Computed values

Formula	Symmetry	Case	Theory	Third- to second-order force ratio F3/F2 in percent at classical thermal displacements	Percentage of the inverse lifetime of heat-carrying phonons due to four-phonon collisions	Percent of lattice heat conduction due to interband phonon tunneling
rhombohedral Sr2InRh3O8	R3m	at 600 K	DFT-r2SCAN	21	8	32
YZrO3	C2	at 300 K	DFT-r2SCAN	15	13	29
hexagonal Gd3CuSiS7	P6_3	at 300 K	DFT-r2SCAN	16	5	8
orthorhombic MgP2	Cmce	at 300 K	DFT-r2SCAN	18	9	11
rhombohedral NaInS2	R-3m	at 300 K	DFT-r2SCAN	22	9	6
monoclinic Ba4TeSeS2	P2/m	at 600 K	r²SCAN+rVV10	27	14	10
CaGa2Te4	Cccm	at 600 K	r²SCAN+rVV10	27	14	16
rhombohedral MgVO2	R-3m	at 300 K	r²SCAN+U	14	15	1
chalcopyrite GaAs0.5P0.5	-	at 300 K	DFT-r2SCAN	16	9	1
monoclinic Cs2BaThS4	P2/m	at 300 K	r²SCAN+rVV10	21	17	4
tetragonal CdP2	I4_122	at 300 K	DFT-r2SCAN	16	8	1
stillwellite-type PrGeBO5	P3_1	at 300 K	DFT-r2SCAN	13	9	13
rhombohedral NiSnF6	R-3	at 600 K	r²SCAN+U	27	21	15
orthorhombic BaZn2Si2O7	Cmcm	at 300 K	DFT-r2SCAN	15	11	12
tetragonal ZrSnO4	I-4m2	at 600 K	DFT-r2SCAN	19	11	5
monoclinic Na4CoTeO6	P2/c	at 600 K	r²SCAN+U	24	21	31